Computed values

Formula & Case & Theory & Remark & Result \\
\hline
transfer of one iodine atom from CH3CH2I* to the surface, leaving C2H5*, on Mo(110) initially covered with 2.3 EtCp groups/nm² & slab area 1.75 × 10⁻¹⁴ cm² per cell & harmonic transition-state theory on r2SCAN+rVV10//rev-vdW-DF2 & the same calculation in rev-vdW-DF2 missed its lab check on clean surfaces' barriers; the barrier may be too high, as the path starts above the reactants' lowest state; the barrier may be too low, as DFT didn't follow the whole path & decadic logarithm of the forward rate coefficient in s⁻¹ at 200 °C 10.6; decadic logarithm of the forward rate coefficient in s⁻¹ at 300 °C 11.1; decadic logarithm of the forward rate coefficient in s⁻¹ at 400 °C 11.4; log10 of the reverse rate constant in s⁻¹ at 300 °C, per site at unit coverages -7.2 \\
reaction Rh(Me-amd)(CO)2* → Rh(Me-amd)(CO)* + CO* on Rh(111) precovered with 1.9 Me-amd per nm² & 1.57 nm² cell, Me-amd: N,N'-dimethylacetamidinate & harmonic transition-state theory on rev-vdW-DF2 & this method missed its lab check on clean surfaces' barriers; may be too fast, as any rise to the separated fragments isn't counted & decadic logarithm of the forward rate coefficient in s⁻¹ at 200 °C 9.8; decadic logarithm of the forward rate coefficient in s⁻¹ at 300 °C 10.6; decadic logarithm of the forward rate coefficient in s⁻¹ at 400 °C 11.1; log10 of the probability of reaction per impinging gas molecule at 300 °C, provided the layer does not block it 0.0 \\
bond-breaking step (CH3)3CNH2* → CH3C(CH2)(CH3)NH2* + hydrogen adatom on iridium (111) with a preadsorbed CH2CHCH2 density of 2.9 nm⁻² & slab area 1.03 × 10⁻¹⁴ cm² per cell & harmonic transition-state theory on optB88-vdW//rev-vdW-DF2 & the same calculation in rev-vdW-DF2 missed its lab check on clean surfaces' barriers; may be too fast, as any rise to the separated fragments isn't counted & decadic logarithm of the forward rate coefficient in s⁻¹ at 200 °C 4.5; decadic logarithm of the forward rate coefficient in s⁻¹ at 300 °C 5.9; decadic logarithm of the forward rate coefficient in s⁻¹ at 400 °C 6.9 \\
reaction Si2H6* → 2 SiH3* on Ru/Si-terminated CsCl-type RuSi(110) precovered with 14.4 Si per nm² & slab area 0.97 × 10⁻¹⁴ cm² per cell & harmonic transition-state theory on r2SCAN+rVV10//rev-vdW-DF2 & the same calculation in rev-vdW-DF2 missed its lab check on clean surfaces' barriers; the surface itself rearranges & decadic logarithm of the forward rate coefficient in s⁻¹ at 200 °C -0.8; decadic logarithm of the forward rate coefficient in s⁻¹ at 300 °C 1.4; decadic logarithm of the forward rate coefficient in s⁻¹ at 400 °C 3.0; log10 of the reverse rate constant in s⁻¹ at 300 °C, per site at unit coverages -3.5; log10 of the reaction probability per incident gas molecule at 300 °C -10.9 \\
dissociation of adsorbed CH3CH2I to adsorbed C2H5 and I on Ru(0001) with 2.5 preadsorbed acetylacetonate ligands per nm² & 1.59 nm² cell, acac: acetylacetonate & harmonic transition-state theory on optB88-vdW//rev-vdW-DF2 & the same calculation in rev-vdW-DF2 missed its lab check on clean surfaces' barriers & decadic logarithm of the forward rate coefficient in s⁻¹ at 200 °C 9.0; decadic logarithm of the forward rate coefficient in s⁻¹ at 300 °C 9.7; decadic logarithm of the forward rate coefficient in s⁻¹ at 400 °C 10.2; log10 of the reverse rate constant in s⁻¹ at 300 °C, per site at unit coverages 0.5 \\
reaction Hf(CH3O)(MeCp)2(CH3)(NH2)* → Hf(CH3O)(MeCp)2(NH2)* + CH3* on Hf/N-terminated HfN(100) & - & harmonic transition-state theory on rev-vdW-DF2 & this method missed its lab check on barriers; only an estimate, as no saddle converged & decadic logarithm of the forward rate coefficient in s⁻¹ at 200 °C 2.9; decadic logarithm of the forward rate coefficient in s⁻¹ at 300 °C 4.7; decadic logarithm of the forward rate coefficient in s⁻¹ at 400 °C 5.9; log10 of the reverse rate constant in s⁻¹ at 300 °C, per site at unit coverages -5.8 \\
dissociation of Si3H8* into SiH3SiH2* and SiH3* on the Si-terminated TaSi2(10-12) slab precovered by CH3O at 7.9 per nm² & slab area 1.53 × 10⁻¹⁴ cm² per cell & harmonic transition-state theory on r2SCAN+rVV10//rev-vdW-DF2 & the same calculation in rev-vdW-DF2 missed its lab check on clean surfaces' barriers; the surface itself rearranges; the layer rearranges into a lower form than its reference; an adsorbed state may be short-lived; it may split as it lands; the layer has a lower arrangement that the search missed; counts from the reactant's rearranged layer; the top may be too high, as its layer is in a higher form than the reactant's; the search may have missed a lower arrangement of the layer; may include a further rebuilding of the surface; getting through the layer probably has a higher barrier; only an estimate, as no saddle converged & decadic logarithm of the forward rate coefficient in s⁻¹ at 200 °C -4.6; decadic logarithm of the forward rate coefficient in s⁻¹ at 300 °C -2.1; decadic logarithm of the forward rate coefficient in s⁻¹ at 400 °C -0.3 \\
reaction H2* → 2 H* on Co/Si-terminated CoSi(100) precovered with 13.7 Si per nm² & slab area 1.17 × 10⁻¹⁴ cm² per cell & harmonic transition-state theory on optB88-vdW//rev-vdW-DF2 & the same calculation in rev-vdW-DF2 missed its lab check on clean surfaces' barriers & decadic logarithm of the forward rate coefficient in s⁻¹ at 200 °C 2.9; decadic logarithm of the forward rate coefficient in s⁻¹ at 300 °C 4.0; decadic logarithm of the forward rate coefficient in s⁻¹ at 400 °C 4.7; log10 of the reverse rate constant in s⁻¹ at 300 °C, per site at unit coverages -0.7; log10 of the reaction probability per incident gas molecule at 300 °C -7.1 \\
elementary reaction cyclo[CH(SiCl3)CHCHCHCH]_ads → cyclo[CH(SiCl2)CHCHCHCH]_ads + Cl_ads over Mo/Si-terminated tetragonal-phase MoSi2(110) & - & harmonic transition-state theory on r2SCAN+rVV10//rev-vdW-DF2 & the same calculation in rev-vdW-DF2 missed its lab check on barriers; the barrier may be far too high, as the path may not begin at the reactant's lowest pose; DFT didn't follow the whole path; the saddle is mainly another motion than the bond's breaking & decadic logarithm of the forward rate coefficient in s⁻¹ at 200 °C 5.1; decadic logarithm of the forward rate coefficient in s⁻¹ at 300 °C 6.3; decadic logarithm of the forward rate coefficient in s⁻¹ at 400 °C 7.2; log10 of the reverse rate constant in s⁻¹ at 300 °C, per site at unit coverages -5.8; log10 of the reaction probability per incident gas molecule at 300 °C 0.0 \\
cyclo[CH(SiI3)CHCHCHCH]* → cyclo[CH(SiI2)CHCHCHCH]* + I* on the Si-terminated ZrSi2(021) surface (axes c < a < b) & - & harmonic transition-state theory on RPBE//rev-vdW-DF2 & - & decadic logarithm of the forward rate coefficient in s⁻¹ at 200 °C 6.1; decadic logarithm of the forward rate coefficient in s⁻¹ at 300 °C 7.3; decadic logarithm of the forward rate coefficient in s⁻¹ at 400 °C 8.1; log10 of the reverse rate constant in s⁻¹ at 300 °C, per site at unit coverages 2.2; log10 of the reaction probability per incident gas molecule at 300 °C -13.3 \\
reaction Al(N(CH3)2)3* → Al(N(CH3)2)2* + N(CH3)2* on Al/Ni-terminated NiAl(110) precovered with 3.0 (EtCp) per nm² & slab area 1.64 × 10⁻¹⁴ cm² per cell & harmonic transition-state theory on rev-vdW-DF2 & this method missed its lab check on clean surfaces' barriers; it may split as it lands; the layer rearranges into a higher form than its reference, and a lower one may exist; may be too fast, as any rise to the separated fragments isn't counted & decadic logarithm of the forward rate coefficient in s⁻¹ at 200 °C -13.3; decadic logarithm of the forward rate coefficient in s⁻¹ at 300 °C -9.4; decadic logarithm of the forward rate coefficient in s⁻¹ at 400 °C -6.7 \\
reaction Cu(hfac)(cod)* → Cu(CF3C(O)CC(CF3)O)(cod)* + H* on Al-terminated θ-CuAl2(001) precovered with 15.9 Al per nm² & 1.83 nm² cell, cod: 1,5-cyclooctadiene, hfac: hexafluoroacetylacetonate & harmonic transition-state theory on rev-vdW-DF2 & this method missed its lab check on clean surfaces' barriers; the surface itself rearranges; may be too fast, as any rise to the separated fragments isn't counted & decadic logarithm of the forward rate coefficient in s⁻¹ at 200 °C -10.7; decadic logarithm of the forward rate coefficient in s⁻¹ at 300 °C -6.6; decadic logarithm of the forward rate coefficient in s⁻¹ at 400 °C -3.7; log10 of the reaction probability per incident gas molecule at 300 °C -0.4 \\
Si3H8(a) → SiH3SiHSiH3(a) + H(a) on Si-terminated CoSi2(111) predosed to a coverage of 9.0 Cl atoms/nm² & slab area 1.12 × 10⁻¹⁴ cm² per cell & harmonic transition-state theory on rev-vdW-DF2 & this method missed its lab check on clean surfaces' barriers; the surface itself rearranges; the layer rearranges into a higher form than its reference, and a lower one may exist; may include a further rebuilding of the surface & decadic logarithm of the forward rate coefficient in s⁻¹ at 200 °C -11.5; decadic logarithm of the forward rate coefficient in s⁻¹ at 300 °C -7.6; decadic logarithm of the forward rate coefficient in s⁻¹ at 400 °C -4.8; log10 of the reverse rate constant in s⁻¹ at 300 °C, per site at unit coverages 4.2; log10 of the probability of reaction per impinging gas molecule at 300 °C, provided the layer does not block it -20.9 \\
the reaction Ru(Cp)* + H* → Ru* + CpH* on Al/Ru-terminated RuAl(110) & - & harmonic transition-state theory on rev-vdW-DF2 & this method missed its lab check on barriers; only an estimate, as no saddle converged & log₁₀(k1/s⁻¹), forward step, per site with θ = 1 for each adsorbed reactant, T = 200 °C -13.4; log₁₀(k1/s⁻¹), forward step, per site with θ = 1 for each adsorbed reactant, T = 300 °C -9.0; log₁₀(k1/s⁻¹), forward step, per site with θ = 1 for each adsorbed reactant, T = 400 °C -5.9; log10 of the reverse rate constant in s⁻¹ at 300 °C, per site at unit coverages 3.3 \\
the reaction Al(MeCp)(CH3)* → Al(MeCp)* + CH3* on Al-terminated D023-ZrAl3(110) & - & harmonic transition-state theory on RPBE//rev-vdW-DF2 & - & decadic logarithm of the forward rate coefficient in s⁻¹ at 200 °C 10.9; decadic logarithm of the forward rate coefficient in s⁻¹ at 300 °C 11.1; decadic logarithm of the forward rate coefficient in s⁻¹ at 400 °C 11.3; log10 of the reverse rate constant in s⁻¹ at 300 °C, per site at unit coverages 7.9 \\
dissociation of adsorbed WBr5 into adsorbed WBr4 and Br on I-covered, Si-terminated tetragonal WSi2(112) (5.6 I nm⁻²) & slab area 1.24 × 10⁻¹⁴ cm² per cell & harmonic transition-state theory on r2SCAN+rVV10//rev-vdW-DF2 & the same calculation in rev-vdW-DF2 missed its lab check on clean surfaces' barriers; the surface itself rearranges; the layer has a lower arrangement that the search missed; the layer rearranges into a higher form than its reference, and a lower one may exist; may include a further rebuilding of the surface; may be too fast, as any rise to the separated fragments isn't counted & decadic logarithm of the forward rate coefficient in s⁻¹ at 200 °C 9.8; decadic logarithm of the forward rate coefficient in s⁻¹ at 300 °C 10.2; decadic logarithm of the forward rate coefficient in s⁻¹ at 400 °C 10.5 \\
loss of CH3 from adsorbed AlH(CH3)2, giving AlH(CH3)* and CH3*, on Al-terminated Al3Ta(110) already carrying 8.6 CH3 per nm² & slab area 1.4 × 10⁻¹⁴ cm² per cell & harmonic transition-state theory on rev-vdW-DF2 & this method missed its lab check on clean surfaces' barriers; an adsorbed state may be short-lived; the layer has a lower arrangement that the search missed; the surface itself rearranges; the layer rearranges into a higher form than its reference, and a lower one may exist; only an estimate, as no saddle converged; may be too fast, as any rise to the separated fragments isn't counted; a reactant or product has no intact minimum & decadic logarithm of the forward rate coefficient in s⁻¹ at 200 °C 3.1; decadic logarithm of the forward rate coefficient in s⁻¹ at 300 °C 4.2; decadic logarithm of the forward rate coefficient in s⁻¹ at 400 °C 5.0 \\
reaction Rh(cyclo[CCHCHCHCH])(CO)2* → Rh(CO)2* + cyclo[CCHCHCHCH]* on Si-terminated MnP-type RhSi(011) (axes b < a < c) & - & harmonic transition-state theory on RPBE//rev-vdW-DF2 & an adsorbate's ring lies on the surface, and has nearly left its metal & decadic logarithm of the forward rate coefficient in s⁻¹ at 200 °C 6.3; decadic logarithm of the forward rate coefficient in s⁻¹ at 300 °C 7.5; decadic logarithm of the forward rate coefficient in s⁻¹ at 400 °C 8.3 \\